First-principles data

MACE-MPA-0 (machine-learned potential) gives ordered Pd5Zn0.5Hg0.5 in C2/m a shear modulus (VRH average) of 41.62 GPa, an aggregate Young's modulus Y (VRH) of 113.8 GPa, a maximum zone-centre phonon frequency ω_max of the modelled cell of 198.2 cm⁻¹, a formation energy referenced to the C2/m phases of Pd5Zn and Pd5Hg of 0.911 meV per atom, a ν (Hill average) of 0.367 and a longitudinal sound speed in the polycrystalline material of 4.122 km/s.
PET-MAD-S 1.6 (machine-learned potential) gives TiTaWAl in F-43m a shear modulus (VRH average) of 56.95 GPa, an aggregate Young's modulus Y (VRH) of 152.2 GPa, an elastic stiffness coefficient c11 of 193.1 GPa, an elastic stiffness coefficient c12 of 135.2 GPa, an elastic stiffness coefficient c44 of 89.37 GPa and a ν (Hill average) of 0.336.
PBEsol gives Y2Pt2Cu in Immm a shear modulus (VRH average) of 35.94 GPa, an aggregate Young's modulus Y (VRH) of 98.54 GPa, a polarization-averaged intraband plasma energy of 3.474 eV, an orientation-averaged ρλ product of 19.65 10⁻¹⁶ Ω m², a ν (Hill average) of 0.371 and a longitudinal sound speed in the polycrystalline material of 4.041 km/s.
MACE-MPA-0 (machine-learned potential) gives TiTa2Cr in P4/mmm a shear modulus (VRH average) of 59.76 GPa, an aggregate Young's modulus Y (VRH) of 160.9 GPa, an elastic stiffness coefficient c11 of 289.9 GPa, an elastic stiffness coefficient c12 of 118.2 GPa, an elastic stiffness coefficient c13 of 130.3 GPa and an elastic stiffness coefficient c33 of 233.8 GPa.
PBEsol gives CaAg2SiSe3S in P1 (remark: doubtful: it relaxed to a cell whose proportions differ from the given one's by over 8%) a shear modulus (VRH average) of 11.98 GPa, an aggregate Young's modulus Y (VRH) of 32.85 GPa, a maximum zone-centre phonon frequency ω_max of the modelled cell of 488.5 cm⁻¹, a formation energy referenced to the I222 phases of CaAg2SiSe4 and CaAg2SiS4 of 0.648 meV per atom, a ν (Hill average) of 0.371 and a longitudinal sound speed in the polycrystalline material of 3.400 km/s.
MACE-MPA-0 (machine-learned potential) predicts that MgHfCu4Zn2 in P4/mmm has a shear modulus (VRH average) of 34.22 GPa, an aggregate Young's modulus Y (VRH) of 92.38 GPa, an elastic stiffness coefficient c11 of 175.3 GPa, an elastic stiffness coefficient c12 of 47.64 GPa, an elastic stiffness coefficient c13 of 91.73 GPa and an elastic stiffness coefficient c33 of 113.4 GPa.
PET-OMat-S (machine-learned potential) predicts that CsNaMg2Sb2 in P4mm has a shear modulus (VRH average) of 8.74 GPa, an aggregate Young's modulus Y (VRH) of 21.86 GPa, an elastic stiffness coefficient c11 of 42.86 GPa, an elastic stiffness coefficient c12 of 3.04 GPa, an elastic stiffness coefficient c13 of 6.39 GPa and an elastic stiffness coefficient c33 of 20.20 GPa.
PBEsol predicts that HfPtSi in Pnma has a shear modulus (VRH average) of 111.5 GPa, an aggregate Young's modulus Y (VRH) of 284.1 GPa, a ν (Hill average) of 0.274, a longitudinal sound speed in the polycrystalline material of 5.038 km/s, a transverse elastic wave velocity in the polycrystal of 2.810 km/s and a θD from elastic constants of 371.6 K.
MACE-MPA-0 (machine-learned potential) gives PtNiCuAl3 in P4mm a shear modulus (VRH average) of 43.64 GPa, an aggregate Young's modulus Y (VRH) of 120.4 GPa, an elastic stiffness coefficient c11 of 190.6 GPa, an elastic stiffness coefficient c12 of 149.1 GPa, an elastic stiffness coefficient c13 of 157.9 GPa and an elastic stiffness coefficient c33 of 179.4 GPa.
PET-MAD-S 1.6 (machine-learned potential) gives B3PAsSb in P3m1 a shear modulus (VRH average) of 110.8 GPa, an aggregate Young's modulus Y (VRH) of 260.5 GPa, an elastic stiffness coefficient c11 of 292.0 GPa, an elastic stiffness coefficient c12 of 65.11 GPa, an elastic stiffness coefficient c13 of 39.65 GPa and an elastic stiffness coefficient c33 of 331.6 GPa.
PBEsol predicts that In3P2As in P63mc has a shear modulus (VRH average) of 29.76 GPa, an aggregate Young's modulus Y (VRH) of 77.10 GPa, an elastic stiffness coefficient c11 of 105.9 GPa, an elastic stiffness coefficient c12 of 46.21 GPa and an elastic stiffness coefficient c13 of 34.26 GPa.
HSE06 gives LaPdO4 in P-1 a shear modulus (VRH average) of 37.78 GPa, an aggregate Young's modulus Y (VRH) of 99.35 GPa, a ν (Hill average) of 0.315, a longitudinal sound speed in the polycrystalline material of 4.815 km/s, a transverse elastic wave velocity in the polycrystal of 2.502 km/s and a θD from elastic constants of 344.4 K.
optB88-vdW predicts that CsLi2SbBr6 in R-3 has a shear modulus (VRH average) of 7.40 GPa, an aggregate Young's modulus Y (VRH) of 19.36 GPa, an elastic stiffness coefficient c11 of 31.78 GPa, an elastic stiffness coefficient c12 of 11.86 GPa and an elastic stiffness coefficient c13 of 9.66 GPa.
PBEsol+D3(BJ)+SOC predicts that InAlPSb in P2221 has a shear modulus (VRH average) of 29.25 GPa, an aggregate Young's modulus Y (VRH) of 76.21 GPa, a ν (Hill average) of 0.303, an empirically estimated Vickers hardness of 4.416 GPa, a longitudinal sound speed in the polycrystalline material of 4.699 km/s and a transverse elastic wave velocity in the polycrystal of 2.499 km/s.
LDA predicts that WMo2Cr in F-43m has a shear modulus (VRH average) of 130.2 GPa, an aggregate Young's modulus Y (VRH) of 341.0 GPa, an elastic stiffness coefficient c11 of 529.1 GPa, an elastic stiffness coefficient c12 of 184.2 GPa, an elastic stiffness coefficient c44 of 107.7 GPa and a ν (Hill average) of 0.310.
PET-MAD-S 1.6 (machine-learned potential) gives Sc3AgZn3Si2 in P-62m a shear modulus (VRH average) of 58.21 GPa, an aggregate Young's modulus Y (VRH) of 144.8 GPa, an elastic stiffness coefficient c11 of 153.7 GPa, an elastic stiffness coefficient c12 of 45.05 GPa, an elastic stiffness coefficient c13 of 73.32 GPa and an elastic stiffness coefficient c33 of 162.3 GPa.
PBEsol predicts that K2LuGaO4 in P2/m has a shear modulus (VRH average) of 55.18 GPa, an aggregate Young's modulus Y (VRH) of 140.3 GPa, a ν (Hill average) of 0.272, a longitudinal sound speed in the polycrystalline material of 5.458 km/s and a transverse elastic wave velocity in the polycrystal of 3.055 km/s.
PET-OMAD-S (machine-learned potential) gives MnSi in Pm-3m a shear modulus (VRH average) of 99.64 GPa, an aggregate Young's modulus Y (VRH) of 261.7 GPa, an elastic stiffness coefficient c11 of 318.5 GPa, an elastic stiffness coefficient c12 of 190.9 GPa, an elastic stiffness coefficient c44 of 134.3 GPa and a ν (Hill average) of 0.313.
PET-OMat-S (machine-learned potential) predicts that In4GaSb3Te3 in Pmm2 has a shear modulus (VRH average) of 13.27 GPa, an aggregate Young's modulus Y (VRH) of 33.65 GPa, a maximum zone-centre phonon frequency ω_max of the modelled cell of 197.1 cm⁻¹, a formation energy referenced to the Pmm2 phases of Ga5Sb3Te3 and In5Sb3Te3 of -1.725 meV per atom, a ν (Hill average) of 0.268 and a longitudinal sound speed in the polycrystalline material of 2.811 km/s.
PET-OMat-S (machine-learned potential) predicts that NaAlSe2 in P-3m1 has a shear modulus (VRH average) of 26.84 GPa, an aggregate Young's modulus Y (VRH) of 67.58 GPa, an elastic stiffness coefficient c11 of 101.1 GPa, an elastic stiffness coefficient c12 of 33.72 GPa, an elastic stiffness coefficient c13 of 18.01 GPa and an elastic stiffness coefficient c33 of 83.76 GPa.
MACE-MPA-0+D3(BJ) (machine-learned potential) gives ScGa2AlO6 in C2/m (remark: doubtful: the cell is unstable against strain in DFT) a shear modulus (VRH average) of 79.58 GPa, an aggregate Young's modulus Y (VRH) of 208.4 GPa, a ν (Hill average) of 0.310, a longitudinal sound speed in the polycrystalline material of 7.603 km/s, a transverse elastic wave velocity in the polycrystal of 3.993 km/s and a θD from elastic constants of 612.5 K.
PET-OMat-S (machine-learned potential) predicts that MnRe2FeB4 in Pm has a shear modulus (VRH average) of 122.7 GPa, an aggregate Young's modulus Y (VRH) of 320.7 GPa, a maximum zone-centre phonon frequency ω_max of the modelled cell of 760.7 cm⁻¹, a formation energy referenced to the Pm phases of Mn3FeB4 and Re3FeB4 of -19.32 meV per atom, a ν (Hill average) of 0.307 and a longitudinal sound speed in the polycrystalline material of 6.106 km/s.
PET-OMAD-S (machine-learned potential) predicts that Ti3MoC2N2 in P4mm has a shear modulus (VRH average) of 155.2 GPa, an aggregate Young's modulus Y (VRH) of 390.0 GPa, an elastic stiffness coefficient c11 of 482.9 GPa, an elastic stiffness coefficient c12 of 220.9 GPa, an elastic stiffness coefficient c13 of 115.6 GPa and an elastic stiffness coefficient c33 of 538.3 GPa.
HSE06 predicts that Cr2InB in P6_3/mmc (remark: doubtful) has a shear modulus (VRH average) of 54.56 GPa, an aggregate Young's modulus Y (VRH) of 121.8 GPa, an elastic stiffness coefficient c11 of 101.6 GPa, an elastic stiffness coefficient c12 of 7.60 GPa, an elastic stiffness coefficient c13 of 26.20 GPa and an elastic stiffness coefficient c33 of 178.5 GPa.
MACE-MPA-0 (machine-learned potential) predicts that ordered ZnTe0.5Se0.5 in Cm (remark: doubtful: this method may have relaxed the cell to another structure than the given one) has a shear modulus (VRH average) of 9.24 GPa, an aggregate Young's modulus Y (VRH) of 24.11 GPa, a maximum zone-centre phonon frequency ω_max of the modelled cell of 211.5 cm⁻¹ and a formation energy referenced to the I4/m phases of ZnSe and ZnTe of 16.33 meV per atom.
PET-OMat-S (machine-learned potential) predicts that TaZr2Ge6 in C222 has a shear modulus (VRH average) of 80.66 GPa, an aggregate Young's modulus Y (VRH) of 198.2 GPa, a ν (Hill average) of 0.229, a longitudinal sound speed in the polycrystalline material of 5.246 km/s, a transverse elastic wave velocity in the polycrystal of 3.111 km/s and a θD from elastic constants of 393.6 K.
PET-OMAD-S (machine-learned potential) predicts that B3P2Bi in P3m1 has a shear modulus (VRH average) of 92.46 GPa, an aggregate Young's modulus Y (VRH) of 223.9 GPa, an elastic stiffness coefficient c11 of 259.9 GPa, an elastic stiffness coefficient c12 of 74.53 GPa, an elastic stiffness coefficient c13 of 50.23 GPa and an elastic stiffness coefficient c33 of 291.7 GPa.
PET-OMAD-S (machine-learned potential) predicts that MgHfIrGa in F-43m has a shear modulus (VRH average) of 35.73 GPa, an aggregate Young's modulus Y (VRH) of 99.05 GPa, an elastic stiffness coefficient c11 of 155.6 GPa, an elastic stiffness coefficient c12 of 139.9 GPa, an elastic stiffness coefficient c44 of 85.04 GPa and a ν (Hill average) of 0.386.
SevenNet-l3i5 (machine-learned potential) predicts that Y2ZrIn2 in Immm (remark: doubtful: it relaxed to a cell whose proportions differ from the given one's by over 8%) has a shear modulus (VRH average) of 19.79 GPa, an aggregate Young's modulus Y (VRH) of 53.94 GPa, a ν (Hill average) of 0.362, a longitudinal sound speed in the polycrystalline material of 3.886 km/s, a transverse elastic wave velocity in the polycrystal of 1.805 km/s and a θD from elastic constants of 201.1 K.
PBEsol gives ordered In0.5Ga0.5P0.5As0.5 in Pmm2 a shear modulus (VRH average) of 36.49 GPa, an aggregate Young's modulus Y (VRH) of 92.76 GPa, a ν (Hill average) of 0.271, an empirically estimated Vickers hardness of 5.510 GPa and a longitudinal sound speed in the polycrystalline material of 4.805 km/s.
PET-MAD-S 1.6 (machine-learned potential) gives ordered PdGe0.5Si0.5 in P4mm a shear modulus (VRH average) of 45.12 GPa, an aggregate Young's modulus Y (VRH) of 121.0 GPa and a ν (Hill average) of 0.341.
PET-MAD-S 1.6 (machine-learned potential) gives ordered K0.5Li0.5TaO3 in Pmm2 a shear modulus (VRH average) of 85.95 GPa, an aggregate Young's modulus Y (VRH) of 217.8 GPa, a ν (Hill average) of 0.267, a longitudinal sound speed in the polycrystalline material of 6.381 km/s, a transverse elastic wave velocity in the polycrystal of 3.599 km/s and a θD from elastic constants of 512.1 K.